DFT results

Q: What does r2SCAN-D4//ωB97X-D3(BJ) give for the gas-phase dissociative electron attachment e⁻ + V(NEtMe)3 → V(NEtMe)2 + NEtMe⁻ (remark: not checked against measurements)?
A: The reaction threshold energy from thermochemistry at 0 K is 2.62 eV.

Task: estimate the transition-state theory on rev-vdW-DF2//r2SCAN+rVV10 result for tetrakis(tert-butoxo)hafnium adsorbed on a full inhibitor layer of pyridine (bound by pyridine → C5H4N* + ½ H2; 4.7 per nm²), less one molecule per cell, on bare W(110) (1.48 nm² cell, gas at 10 Pa) (remark: not checked against measurements; with estimated vibrations).
Answer: log₁₀ of the equilibrium fractional surface coverage of the undissociated molecule at 250 °C, reactions excluded -6.9

Task: estimate the rev-vdW-DF2 result for the band of the wag of CH2 bonded to C and three Ru (mixed with the twist of CH2 bonded to C and three Ru; antisymmetric deformation of CH3 bonded to C; one mode per cell) at the reacting site before the step Et* + H* → C2H6 (earlier: C2H6 dissociates at a bond to H) on adsorbate-free Ru(0001) (1.0 nm² surface cell) (remark: not checked against measurements).
Answer: absolute IR intensity A per cell (E-field perpendicular to the surface) 1.3 km/mol

Q: What does r2SCAN+rVV10 give for the reaction N-H* + SiI4 → N-SiI3* + HI (first ligand exchange) on β-Si₃N₄(0001) terminated with 6.0 NH₂ and 6.0 NH groups per nm² (1.50 nm² supercell) (remark: not checked against measurements)?
A: The energy of adsorption before reaction, with negative values for bound states is -0.51 eV, the reaction energy after desorption of the gaseous product, relative to the separated reactants is -0.36 eV, the ΔE_rxn from the separated reactants to the adsorbed products, prior to desorption is -0.79 eV and the product desorption energy is 0.42 eV.